Calculated properties

Task: estimate the r2SCAN result for the (11-23) surface of Eu2Pd3Ag14 (space group R-3m).
Answer: surface energy 1.04 J/m2

Q: What does r2SCAN give for the (121) surface of CoGa2O4 (space group Imma)?
A: The surface energy is 1.46 J/m2.

Q: What does r2SCAN give for the (0001) surface of TlScZr2Se6 (space group P-31m)?
A: The surface energy is 0.09 J/m2.

Task: estimate the r2SCAN result for the (11-1) surface of RbAgZrTe2S (space group P21/m).
Answer: surface energy 0.32 J/m2

Task: estimate the r2SCAN result for the (210) surface of HfGe (space group Pnma).
Answer: surface energy 1.16 J/m2

Task: estimate the r2SCAN+rVV10 result for the cubic La4O19Re6 (110) surface (space group I23) (alternative slab cut).
Answer: surface energy 1.65 J/m2

Task: estimate the r2SCAN+rVV10 result for the (012) surface of Sr2Ga2Se5 (space group Pbca).
Answer: surface energy 0.63 J/m2

Q: What does r2SCAN give for the tetragonal Ge2Rh2Tm (104) surface (space group I4/mmm)?
A: The surface energy is 1.34 J/m2.

Task: estimate the r2SCAN+rVV10 result for the tetragonal Be5Sb2Te4 (100) surface (space group I4_1/amd).
Answer: surface energy 0.66 J/m2

Q: What does r2SCAN+rVV10 give for the tetragonal Cl2InTl (310) surface (space group P4mm)?
A: The surface energy is 0.30 J/m2.

Task: estimate the r2SCAN+U+rVV10 result for the orthorhombic Co5K3O10 (010) surface (space group C222_1).
Answer: surface energy 1.45 J/m2

Task: estimate the r2SCAN+rVV10 result for the triclinic Bi23MnPb2S3Se18TeTh (001) surface (space group P1).
Answer: surface energy 0.21 J/m2

Q: What does r2SCAN+rVV10 give for the tetragonal Be2GeTe4 (110) surface (space group I-42m)?
A: The surface energy is 0.54 J/m2.

Q: What does r2SCAN give for the orthorhombic CuGe2Ni (111) surface (space group Pmma) (ISPIN = 1)?
A: The surface energy is 1.05 J/m2.

Task: estimate the r2SCAN+rVV10 result for the trigonal Be3Te4Zn (11-21) surface (space group P3m1).
Answer: surface energy 0.50 J/m2

Task: estimate the r2SCAN result for the trigonal Cu2Hf3Ir3Sb3Sc2Sn2 (0001) surface (space group P3m1).
Answer: surface energy 1.49 J/m2

Task: estimate the r2SCAN result for the (010) surface of Cr2B (space group Fddd).
Answer: surface energy 3.12 J/m2

Q: What does r2SCAN give for the hexagonal Ba3Br2Ca4H12 (11-21) surface (space group P-6) (remark: perhaps lowered by a distortion)?
A: The surface energy is 0.42 J/m2.

Q: What does r2SCAN give for the (-143) surface of ZnSn3O7 (space group P-1)?
A: The surface energy is 1.21 J/m2.

Task: estimate the r2SCAN result for the cubic Al7Hf6Pd16 (331) surface (space group Fm-3m).
Answer: surface energy 1.79 J/m2

Task: estimate the r2SCAN result for the monoclinic Ba24F24N7Rh (110) surface (space group Cm).
Answer: surface energy 0.33 J/m2

Q: What does r2SCAN give for the cubic Ni4SnY (111) surface (space group F-43m) (ISPIN = 1)?
A: The surface energy is 1.55 J/m2.

Q: What does r2SCAN give for the (152) surface of Zn5Ga3Al2As5S5 (space group Pmm2)?
A: The surface energy is 0.64 J/m2.

Task: estimate the r2SCAN result for the (010) surface of Pt3CuAl (space group Cmcm).
Answer: surface energy 1.68 J/m2